Computed values

ZrGe2 (010) [Cmcm]/InAs (100) [F-43m] by r2SCAN+rVV10 => shortest interfacial contact distance 2.63 angstrom, interfacial dipole -1.87 eV
Pm-3m TmTl(110) on P21/m HfS3(001) by r2SCAN+rVV10 => shortest interfacial contact distance 2.79 angstrom, interfacial dipole -0.709 eV
PaAs (100) [Fm-3m]/CuAlO2 (10-10) [P63/mmc] by r2SCAN+rVV10 => shortest interfacial contact distance 2.22 angstrom, interfacial dipole -0.496 eV
KGa3 (112) [I-4m2]/Si (100) [Fd-3m] by r2SCAN+rVV10 => shortest interfacial contact distance 2.43 angstrom, interfacial dipole -1.28 eV